## Al2InGa3Sb6 (Cm), (010) slab, 6.6-Å-thick slab
r2SCAN meta-GGA results
ionisation energy: 4.93 eV

## CdAl2SO3 (R-3m)
DFT-LDA results
remark: doubtful: it includes the strain energy of another functional's geometry
formation enthalpy: -2.16 eV per atom

## ordered In0.75Ga0.25P (Amm2), Pb_Ga defect, (001)-oriented, in-plane biaxial strain of -0.75%, 1 of 4 sites doped
DFT-LDA results
remark: doubtful: it includes the strain energy of another functional's geometry
substitutional energy: 1.53 eV

## YAlO3 (R32), Zn substituting for Al, 1 in 8
DFT (PBE) results
cell spin magnetic moment: 1 μ_B
maximum site-projected spin moment: 0.126 μ_B